Q: What does r2SCAN on HSE06 geometries give for a Ta substitutional on Hf (Ta_Hf) in HfO2 (space group Pca21, orthorhombic) (charge -2, spin 1/2, about C1 symmetry, nucleus: Hf with 7 O at 2.04 to 2.24 Å, 3.38 Å from the atom with the most spin) (remark: hardly checked against measurements for such a metal; this charge is never the stable one; the electron may be partly the host's own; the isotropic part lacks core polarization)?
A: The isotropic component of the ¹⁷⁷Hf hyperfine tensor is 25.8 MHz and the ¹⁷⁷Hf anisotropic hyperfine parameter b (A∥ = a + 2b) is -0.67 MHz.